GGA-PBEsol run on ZrBaP2 in R-3m finished: bulk modulus B_0 = 77 GPa
r²SCAN run on Pd2TiSc in Fm-3m finished: maximum local moment m_max = 0.53 μB, J_s = 0.00 T, magnitude of the spin polarisation P at the Fermi energy = 0.00 %, magnetic energy difference ΔE = E_other − E_FM (lowest-energy other order) = -7 meV per magnetic atom